DFT results

amorphous indium zinc oxide with an atomic In:Zn ratio of 1:3, O atom (bonded to 2 In and 2 Zn; 2.77 Å from the defect) at an O vacancy (charge +2; the missing O was bonded to 1 In and 4 Zn; nearest metals Zn at 2.0 Å, Zn at 2.1 Å, Zn at 2.3 Å, In at 2.4 Å and Zn at 3.0 Å) by r2SCAN meta-GGA (remark: not checked against measurements; a learned potential made the glass; includes a lasting rearrangement of the glass; without the cell's charged background, about 0.2 eV higher per unit of positive charge; with the core hole its sign may differ) => initial-state O 1s core-level shift (CLS) from the mean O binding energy in the defect-free film 0.22 eV, initial-state contribution to the O 1s binding energy shift, referenced to the same atom with no defect present -0.24 eV
Al₂MgO₄ spinel, scandium substitutional on aluminum (ScAl) by DD-RSH-CAM (remark: less sure for a partly filled d or f shell; the host's gap may be too wide) => ε(-1/0) − E_v 8.86 eV, E_c − ε(-1/0) 0.38 eV